First-principles data

CH<sub>3</sub>CH(CH<sub>3</sub>)OH* dissociation to CH<sub>3</sub>CH(CH<sub>3</sub>)O* and H* on the Rh(111) surface at a Cp precoverage of 1.9 nm⁻², surface cell area 1.57 nm²; harmonic transition-state theory on r2SCAN+rVV10//rev-vdW-DF2 (remark: the same calculation in rev-vdW-DF2 missed its lab check on clean surfaces' barriers; the slab's lower magnetic state isn't used; may be too fast, as any rise to the separated fragments isn't counted); log10 of the forward rate constant in s⁻¹ at 200 °C 8.5; log10 of the forward rate constant in s⁻¹ at 300 °C 9.3; log10 of the forward rate constant in s⁻¹ at 400 °C 9.8
the reaction CH* → C* + H* on Ir(111) precovered with 3.9 N per nm², 1.03 nm² cell; harmonic transition-state theory on rev-vdW-DF2 (remark: this method missed its lab check on clean surfaces' barriers); log10 of the forward rate constant in s⁻¹ at 200 °C 0.7; log10 of the forward rate constant in s⁻¹ at 300 °C 2.9; log10 of the forward rate constant in s⁻¹ at 400 °C 4.5; log10 of the reverse rate constant in s⁻¹ at 300 °C, per site at unit coverages 8.6
reaction Mo(CH2CHCH2)Cp(CO)2* → Mo(CH2CHCH)Cp(CO)2* + H* on Mo(110) precovered with 9.1 CO per nm², surface cell area 1.75 nm²; harmonic transition-state theory on RPBE//rev-vdW-DF2 (remark: may be too fast, as any rise to the separated fragments isn't counted; the reactant is unbound in this method, so this means little); log10 of the forward rate constant in s⁻¹ at 200 °C 9.2; log10 of the forward rate constant in s⁻¹ at 300 °C 10.0; log10 of the forward rate constant in s⁻¹ at 400 °C 10.6
reaction Ru(acac)2(CO)2* + H* → Ru(acac)(CO)2* + Hacac* on Ru(10-15) precovered with 8.9 H per nm², 1.69 nm² cell, Hacac: acetylacetone (enol), acac: acetylacetonate; harmonic transition-state theory on RPBE//rev-vdW-DF2 (remark: DFT didn't follow the whole path; may be too fast, as any rise to the separated fragments isn't counted); log10 of the site-normalized forward rate constant in s⁻¹ at unit coverages, 200 °C -0.2; log10 of the site-normalized forward rate constant in s⁻¹ at unit coverages, 300 °C 2.3; log10 of the site-normalized forward rate constant in s⁻¹ at unit coverages, 400 °C 4.0